Relaxed structures from a DFT study of Si on Al's site at the Al core of the 30° Shockley partial in AlSb (F-43m)

They can include metastable forms and reference structures, such as a clean host or a free molecule. Learned potentials proposed many of the starting structures, and made any amorphous part.

The defect in the perfect supercell (Al287Sb288Si, net moment 1 μB), relaxed in r2SCAN:
576
Lattice="22.7057 -21.4071 0 22.7057 21.4071 0 0 0 17.4789" pbc="T T T"
Sb 22.709 -18.731 0.001
Al 25.232 -17.84 0.001
Sb 17.663 -15.165 0.001
Sb 25.232 -15.164 0.001
Al 20.186 -14.272 0
Al 27.755 -14.272 0
Sb 12.617 -11.597 0
Sb 20.186 -11.597 0
Sb 27.757 -11.595 0
Al 15.14 -10.705 0.001
Al 22.709 -10.704 0
Al 30.28 -10.703 0
Sb 15.14 -8.029 0
Sb 22.709 -8.028 0
Sb 30.282 -8.027 -0.001
Al 10.094 -7.137 0.001
Al 17.663 -7.137 0
Al 25.232 -7.136 0
Al 32.804 -7.132 0.006
Sb 10.094 -4.461 0.001
Sb 17.663 -4.461 0.001
Sb 25.231 -4.461 0.001
Sb 32.798 -4.459 0.001
Sb 40.371 -4.459 0.002
Al 5.049 -3.568 0.001
Al 12.617 -3.569 0.001
Al 20.186 -3.569 0.001
Al 27.754 -3.568 0.001
Al 35.32 -3.574 0.006
Sb 5.049 -0.893 0.001
Sb 12.617 -0.893 0.001
Sb 20.186 -0.893 0.001
Sb 27.754 -0.892 0.001
Sb 35.323 -0.898 -0.001
Sb 42.892 -0.892 0
Al 0.004 0 0.001
Al 7.572 -0.001 0.001
Al 15.14 -0.001 0.001
Al 22.708 -0.001 0.001
Al 30.276 -0.001 0.001
Al 37.845 -0.004 0
Sb 7.571 2.675 0.001
Sb 15.14 2.675 0.001
Sb 22.708 2.675 0.001
Sb 30.277 2.675 0
Sb 37.846 2.673 0
Al 10.094 3.566 0.001
Al 17.663 3.566 0.001
Al 25.231 3.567 0.001
Al 32.8 3.566 0
Al 40.368 3.566 0
Sb 10.094 6.242 0.001
Sb 17.663 6.242 0.001
Sb 25.231 6.243 0.001
Sb 32.8 6.242 0
Al 12.617 7.131 0.001
Al 20.186 7.134 0.001
Al 27.754 7.135 0.001
Al 35.323 7.134 0
Sb 12.616 9.808 0.002
Sb 20.186 9.81 0.001
Sb 27.754 9.811 0.001
Al 22.709 10.703 0
Al 30.277 10.703 0.001
Sb 15.146 13.374 0.006
Sb 22.709 13.379 0.001
Sb 30.277 13.379 0.001
Al 25.232 14.271 0.001
Sb 25.232 16.947 0.001
Al 20.189 17.84 0.001
Al 21.447 -17.84 2.185
Sb 21.447 -15.164 2.185
Sb 29.016 -15.164 2.185
Al 16.401 -14.272 2.185
Al 23.97 -14.272 2.185
Sb 16.401 -11.597 2.185
Sb 23.971 -11.596 2.185
Sb 31.538 -11.597 2.186
Al 11.356 -10.705 2.185
Al 18.924 -10.704 2.185
Al 26.494 -10.704 2.185
Sb 11.356 -8.029 2.185
Sb 18.924 -8.029 2.185
Sb 26.492 -8.028 2.186
Sb 34.06 -8.029 2.187
Al 13.878 -7.137 2.185
Al 21.447 -7.137 2.185
Al 29.015 -7.137 2.185
Al 36.578 -7.132 2.183
Sb 6.31 -4.461 2.186
Sb 13.879 -4.461 2.185
Sb 21.447 -4.461 2.185
Sb 29.015 -4.461 2.186
Sb 36.585 -4.459 2.187
Al 8.833 -3.569 2.185
Al 16.401 -3.569 2.185
Al 23.97 -3.569 2.185
Al 31.536 -3.567 2.187
Al 39.108 -3.567 2.187
Sb 1.265 -0.892 2.185
Sb 8.833 -0.893 2.185
Sb 16.401 -0.893 2.185
Sb 23.97 -0.893 2.186
Sb 31.538 -0.892 2.186
Sb 39.107 -0.892 2.186
Al 3.788 0 2.186
Al 11.356 -0.001 2.186
Al 18.924 -0.001 2.186
Al 26.492 -0.001 2.186
Al 34.061 0 2.185
Al 41.631 -0.001 2.185
Sb 3.787 2.675 2.185
Sb 11.356 2.674 2.185
Sb 18.924 2.675 2.186
Sb 26.493 2.675 2.186
Sb 34.061 2.676 2.186
Sb 41.63 2.675 2.185
Al 6.31 3.567 2.185
Al 13.879 3.566 2.186
Al 21.447 3.567 2.186
Al 29.015 3.567 2.185
Al 36.584 3.566 2.185
Sb 13.879 6.242 2.186
Sb 21.447 6.243 2.186
Sb 29.015 6.243 2.185
Sb 36.584 6.242 2.185
Al 8.833 7.134 2.186
Al 16.402 7.135 2.186
Al 23.97 7.135 2.186
Al 31.538 7.135 2.185
Sb 16.399 9.813 2.183
Sb 23.969 9.811 2.186
Sb 31.538 9.811 2.185
Al 11.355 10.701 2.187
Al 18.922 10.704 2.184
Al 26.492 10.703 2.186
Sb 18.921 13.38 2.183
Sb 26.493 13.379 2.186
Al 21.447 14.27 2.186
Al 29.015 14.271 2.186
Sb 21.448 16.947 2.186
Al 23.971 17.839 2.186
Sb 22.709 -18.732 4.37
Al 25.232 -17.84 4.37
Sb 17.663 -15.164 4.37
Sb 25.231 -15.164 4.37
Al 20.186 -14.272 4.37
Al 27.754 -14.272 4.37
Sb 12.617 -11.597 4.37
Sb 20.186 -11.596 4.37
Sb 27.754 -11.596 4.37
Al 15.14 -10.705 4.37
Al 22.709 -10.704 4.37
Al 30.277 -10.704 4.37
Sb 15.14 -8.029 4.37
Sb 22.707 -8.029 4.37
Sb 30.276 -8.028 4.37
Al 10.095 -7.137 4.37
Al 17.663 -7.137 4.37
Al 25.23 -7.137 4.37
Al 32.798 -7.136 4.372
Sb 10.094 -4.461 4.37
Sb 17.663 -4.461 4.37
Sb 25.231 -4.461 4.37
Sb 32.8 -4.46 4.37
Sb 40.369 -4.46 4.371
Al 5.049 -3.569 4.37
Al 12.617 -3.569 4.37
Al 20.186 -3.569 4.37
Al 27.753 -3.568 4.37
Al 35.322 -3.567 4.372
Sb 5.049 -0.893 4.37
Sb 12.617 -0.893 4.37
Sb 20.185 -0.893 4.37
Sb 27.754 -0.892 4.37
Sb 35.322 -0.892 4.37
Sb 42.892 -0.892 4.37
Al 0.003 0 4.37
Al 7.572 -0.001 4.37
Al 15.14 -0.001 4.37
Al 22.708 -0.001 4.37
Al 30.276 0 4.37
Al 37.845 -0.001 4.37
Sb 7.572 2.675 4.37
Sb 15.14 2.675 4.37
Sb 22.708 2.675 4.37
Sb 30.277 2.675 4.37
Sb 37.846 2.675 4.37
Al 10.094 3.566 4.37
Al 17.663 3.566 4.371
Al 25.231 3.567 4.37
Al 32.8 3.568 4.37
Al 40.368 3.567 4.37
Sb 10.094 6.242 4.37
Sb 17.663 6.242 4.371
Sb 25.231 6.243 4.37
Sb 32.799 6.244 4.37
Al 12.617 7.134 4.37
Al 20.185 7.136 4.37
Al 27.754 7.135 4.37
Al 35.323 7.135 4.37
Sb 12.617 9.811 4.371
Sb 20.183 9.812 4.369
Sb 27.754 9.811 4.37
Al 15.139 10.705 4.368
Al 22.707 10.703 4.37
Al 30.277 10.703 4.37
Sb 15.138 13.38 4.364
Sb 22.709 13.379 4.371
Sb 30.277 13.379 4.37
Al 17.661 14.271 4.368
Al 25.232 14.271 4.371
Sb 25.232 16.947 4.371
Al 20.186 17.839 4.37
Al 21.447 -17.84 6.555
Sb 21.447 -15.164 6.555
Sb 29.016 -15.164 6.555
Al 16.401 -14.272 6.555
Al 23.97 -14.272 6.555
Sb 16.401 -11.597 6.555
Sb 23.97 -11.596 6.555
Sb 31.538 -11.596 6.555
Al 11.356 -10.705 6.555
Al 18.924 -10.705 6.555
Al 26.493 -10.704 6.555
Sb 11.356 -8.029 6.555
Sb 18.923 -8.029 6.555
Sb 26.492 -8.028 6.555
Sb 34.061 -8.028 6.555
Al 13.879 -7.137 6.555
Al 21.446 -7.137 6.555
Al 29.014 -7.136 6.555
Al 36.585 -7.137 6.555
Sb 6.31 -4.461 6.555
Sb 13.879 -4.461 6.555
Sb 21.447 -4.461 6.555
Sb 29.015 -4.46 6.555
Sb 36.584 -4.46 6.555
Al 8.833 -3.569 6.555
Al 16.401 -3.569 6.555
Al 23.969 -3.569 6.555
Al 31.537 -3.568 6.555
Al 39.107 -3.567 6.555
Sb 1.265 -0.893 6.555
Sb 8.833 -0.893 6.555
Sb 16.402 -0.893 6.555
Sb 23.969 -0.893 6.555
Sb 31.538 -0.892 6.555
Sb 39.107 -0.892 6.555
Al 3.787 -0.001 6.555
Al 11.356 -0.001 6.555
Al 18.925 -0.002 6.555
Al 26.492 0 6.555
Al 34.061 0 6.555
Al 41.63 0 6.555
Sb 3.787 2.675 6.555
Sb 11.356 2.675 6.555
Sb 18.925 2.674 6.555
Sb 26.492 2.675 6.555
Sb 34.061 2.676 6.555
Sb 41.63 2.675 6.555
Al 6.31 3.567 6.555
Al 13.879 3.567 6.555
Al 21.447 3.568 6.555
Al 29.015 3.568 6.555
Al 36.584 3.567 6.555
Sb 13.879 6.243 6.555
Sb 21.446 6.244 6.555
Sb 29.015 6.243 6.555
Sb 36.584 6.243 6.555
Al 8.833 7.135 6.555
Al 16.401 7.136 6.555
Al 23.969 7.135 6.555
Al 31.538 7.136 6.555
Sb 16.399 9.813 6.555
Sb 23.969 9.811 6.555
Sb 31.538 9.812 6.555
Al 11.355 10.703 6.555
Al 18.923 10.704 6.555
Al 26.492 10.703 6.555
Sb 18.921 13.38 6.555
Sb 26.494 13.379 6.555
Al 21.446 14.271 6.555
Al 29.017 14.271 6.555
Sb 21.447 16.947 6.555
Al 23.97 17.839 6.555
Sb 22.709 -18.732 8.74
Al 25.232 -17.84 8.74
Sb 17.663 -15.164 8.74
Sb 25.231 -15.164 8.74
Al 20.186 -14.272 8.74
Al 27.754 -14.272 8.74
Sb 12.617 -11.597 8.74
Sb 20.186 -11.596 8.74
Sb 27.754 -11.596 8.74
Al 15.14 -10.705 8.74
Al 22.709 -10.704 8.74
Al 30.277 -10.704 8.74
Sb 15.14 -8.029 8.74
Sb 22.707 -8.029 8.74
Sb 30.276 -8.028 8.74
Al 10.095 -7.137 8.74
Al 17.663 -7.137 8.74
Al 25.23 -7.137 8.74
Al 32.798 -7.136 8.737
Sb 10.094 -4.461 8.74
Sb 17.663 -4.461 8.74
Sb 25.231 -4.461 8.74
Sb 32.8 -4.46 8.74
Sb 40.369 -4.46 8.739
Al 5.049 -3.569 8.74
Al 12.617 -3.569 8.74
Al 20.186 -3.569 8.74
Al 27.753 -3.568 8.74
Al 35.322 -3.567 8.737
Sb 5.049 -0.893 8.74
Sb 12.617 -0.893 8.74
Sb 20.186 -0.894 8.74
Sb 27.754 -0.892 8.74
Sb 35.322 -0.892 8.74
Sb 42.892 -0.892 8.74
Al 0.003 0 8.74
Al 7.572 -0.001 8.74
Al 15.14 -0.001 8.74
Al 22.708 -0.001 8.74
Al 30.276 0 8.74
Al 37.845 0 8.74
Sb 7.572 2.675 8.74
Sb 15.14 2.675 8.74
Sb 22.708 2.675 8.74
Sb 30.277 2.676 8.74
Sb 37.846 2.675 8.74
Al 10.094 3.566 8.74
Al 17.663 3.567 8.739
Al 25.231 3.567 8.74
Al 32.799 3.568 8.74
Al 40.368 3.567 8.74
Sb 10.094 6.243 8.74
Sb 17.662 6.243 8.74
Sb 25.231 6.243 8.74
Sb 32.8 6.244 8.74
Al 12.617 7.134 8.74
Al 20.185 7.136 8.74
Al 27.754 7.135 8.74
Al 35.323 7.135 8.74
Sb 12.617 9.811 8.739
Sb 20.183 9.812 8.741
Sb 27.754 9.811 8.74
Al 15.139 10.705 8.742
Al 22.707 10.704 8.74
Al 30.277 10.703 8.74
Sb 15.138 13.38 8.746
Sb 22.708 13.379 8.74
Sb 30.278 13.379 8.74
Al 17.661 14.271 8.742
Al 25.231 14.271 8.739
Sb 25.232 16.947 8.74
Al 20.186 17.839 8.74
Al 21.447 -17.84 10.925
Sb 21.447 -15.164 10.925
Sb 29.016 -15.164 10.925
Al 16.401 -14.272 10.925
Al 23.97 -14.272 10.925
Sb 16.401 -11.597 10.925
Sb 23.971 -11.596 10.925
Sb 31.538 -11.597 10.925
Al 11.356 -10.705 10.925
Al 18.924 -10.704 10.925
Al 26.493 -10.704 10.925
Sb 11.356 -8.029 10.925
Sb 18.924 -8.029 10.925
Sb 26.492 -8.028 10.924
Sb 34.06 -8.029 10.922
Al 13.879 -7.137 10.925
Al 21.447 -7.137 10.925
Al 29.014 -7.137 10.925
Al 36.577 -7.131 10.928
Sb 6.31 -4.461 10.925
Sb 13.879 -4.461 10.925
Sb 21.447 -4.461 10.925
Sb 29.014 -4.46 10.924
Sb 36.585 -4.458 10.922
Al 8.833 -3.569 10.925
Al 16.401 -3.569 10.925
Al 23.97 -3.569 10.925
Al 31.536 -3.567 10.922
Al 39.108 -3.567 10.923
Sb 1.265 -0.892 10.925
Sb 8.833 -0.893 10.925
Sb 16.401 -0.893 10.925
Sb 23.97 -0.893 10.925
Sb 31.538 -0.892 10.924
Sb 39.107 -0.892 10.925
Al 3.788 -0.001 10.925
Al 11.356 -0.001 10.925
Al 18.924 -0.001 10.925
Al 26.492 -0.001 10.924
Al 34.061 0 10.925
Al 41.631 -0.001 10.925
Sb 3.787 2.675 10.925
Sb 11.356 2.674 10.925
Sb 18.924 2.675 10.924
Sb 26.493 2.675 10.925
Sb 34.061 2.676 10.924
Sb 41.63 2.675 10.925
Al 6.31 3.567 10.925
Al 13.879 3.566 10.925
Al 21.447 3.567 10.925
Al 29.015 3.567 10.925
Al 36.584 3.566 10.925
Sb 13.879 6.242 10.924
Sb 21.447 6.243 10.925
Sb 29.015 6.243 10.925
Sb 36.584 6.242 10.925
Al 8.833 7.134 10.925
Al 16.401 7.135 10.925
Al 23.97 7.135 10.925
Al 31.538 7.135 10.925
Sb 16.399 9.814 10.929
Sb 23.969 9.811 10.925
Sb 31.538 9.811 10.925
Al 11.355 10.701 10.923
Al 18.922 10.705 10.927
Al 26.492 10.703 10.925
Sb 18.92 13.38 10.928
Sb 26.493 13.379 10.924
Al 21.446 14.271 10.925
Al 29.016 14.271 10.925
Sb 21.448 16.947 10.924
Al 23.971 17.839 10.925
Sb 22.709 -18.731 13.11
Al 25.232 -17.84 13.11
Sb 17.663 -15.165 13.11
Sb 25.232 -15.164 13.11
Al 20.186 -14.272 13.11
Al 27.755 -14.271 13.11
Sb 12.617 -11.597 13.11
Sb 20.186 -11.596 13.11
Sb 27.757 -11.595 13.11
Al 15.14 -10.705 13.11
Al 22.709 -10.704 13.11
Al 30.28 -10.703 13.11
Sb 15.14 -8.029 13.11
Sb 22.709 -8.029 13.11
Sb 30.281 -8.027 13.111
Al 10.094 -7.137 13.11
Al 17.663 -7.137 13.11
Al 25.232 -7.136 13.11
Al 32.803 -7.131 13.103
Sb 10.094 -4.461 13.11
Sb 17.663 -4.461 13.11
Sb 25.231 -4.461 13.11
Sb 32.798 -4.459 13.108
Sb 40.371 -4.458 13.108
Al 5.049 -3.569 13.11
Al 12.617 -3.569 13.11
Al 20.186 -3.569 13.11
Al 27.754 -3.568 13.109
Al 35.319 -3.573 13.103
Sb 5.049 -0.893 13.11
Sb 12.617 -0.893 13.11
Sb 20.185 -0.893 13.11
Sb 27.754 -0.892 13.109
Sb 35.323 -0.897 13.11
Sb 42.892 -0.891 13.11
Al 0.004 0 13.11
Al 7.571 -0.001 13.11
Al 15.14 -0.001 13.11
Al 22.708 -0.001 13.11
Al 30.276 -0.001 13.109
Al 37.845 -0.004 13.11
Sb 7.571 2.675 13.11
Sb 15.14 2.675 13.11
Sb 22.708 2.675 13.11
Sb 30.277 2.675 13.11
Sb 37.846 2.673 13.11
Al 10.094 3.566 13.11
Al 17.663 3.566 13.109
Al 25.231 3.567 13.11
Al 32.8 3.566 13.11
Al 40.368 3.566 13.11
Sb 10.094 6.242 13.11
Sb 17.663 6.242 13.109
Sb 25.231 6.243 13.11
Sb 32.8 6.242 13.11
Al 12.617 7.131 13.109
Al 20.186 7.134 13.11
Al 27.754 7.135 13.11
Al 35.323 7.134 13.11
Sb 12.616 9.808 13.108
Sb 20.186 9.81 13.109
Sb 27.754 9.811 13.11
Al 15.136 10.698 13.117
Al 22.709 10.703 13.11
Al 30.277 10.703 13.11
Sb 15.145 13.376 13.105
Sb 22.709 13.379 13.109
Sb 30.277 13.379 13.11
Al 17.666 14.276 13.117
Al 25.232 14.271 13.109
Sb 25.232 16.947 13.11
Al 20.189 17.84 13.109
Al 21.448 -17.839 15.294
Sb 21.448 -15.163 15.294
Sb 29.015 -15.165 15.294
Al 16.401 -14.273 15.294
Al 23.971 -14.271 15.295
Sb 16.401 -11.597 15.294
Sb 23.972 -11.595 15.294
Sb 31.543 -11.594 15.294
Al 11.355 -10.705 15.294
Al 18.924 -10.705 15.294
Al 26.494 -10.703 15.294
Sb 11.355 -8.029 15.294
Sb 18.924 -8.029 15.294
Sb 26.495 -8.027 15.294
Sb 34.05 -8.034 15.294
Al 13.878 -7.137 15.295
Al 21.447 -7.137 15.294
Al 29.019 -7.136 15.294
Si 36.582 -7.136 15.295
Sb 6.31 -4.461 15.294
Sb 13.879 -4.461 15.295
Sb 21.447 -4.461 15.294
Sb 29.015 -4.46 15.294
Sb 36.585 -4.449 15.293
Al 8.833 -3.569 15.294
Al 16.401 -3.569 15.294
Al 23.97 -3.569 15.294
Al 31.537 -3.567 15.294
Al 39.115 -3.573 15.294
Sb 1.264 -0.893 15.295
Sb 8.833 -0.893 15.294
Sb 16.401 -0.893 15.294
Sb 23.97 -0.893 15.294
Sb 31.538 -0.892 15.294
Sb 39.106 -0.897 15.294
Al 3.787 -0.001 15.295
Al 11.356 -0.001 15.295
Al 18.924 -0.001 15.295
Al 26.492 -0.001 15.294
Al 34.062 -0.004 15.294
Al 41.63 0 15.294
Sb 3.787 2.674 15.295
Sb 11.356 2.674 15.295
Sb 18.924 2.675 15.295
Sb 26.492 2.675 15.294
Sb 34.062 2.673 15.294
Sb 41.631 2.676 15.294
Al 6.309 3.566 15.294
Al 13.879 3.566 15.295
Al 21.447 3.567 15.295
Al 29.015 3.567 15.294
Al 36.584 3.566 15.294
Sb 13.879 6.242 15.294
Sb 21.447 6.243 15.295
Sb 29.015 6.243 15.294
Sb 36.584 6.242 15.294
Al 8.832 7.135 15.295
Al 16.402 7.131 15.295
Al 23.97 7.135 15.295
Al 31.538 7.135 15.294
Sb 16.404 9.807 15.295
Sb 23.97 9.811 15.295
Sb 31.538 9.811 15.294
Al 11.363 10.697 15.294
Al 18.926 10.701 15.295
Al 26.493 10.703 15.295
Sb 18.928 13.377 15.295
Sb 26.493 13.379 15.295
Al 21.451 14.271 15.295
Al 29.016 14.27 15.295
Sb 21.448 16.947 15.294
Al 23.971 17.839 15.295
Al 15.137 10.697 17.473
Al 17.667 14.276 17.473
